Calculated properties

Crystal, Functional, net magnetization [μB/atom]
cubic calcium ruthenium trioxide, PBEsol+SOC, 0.27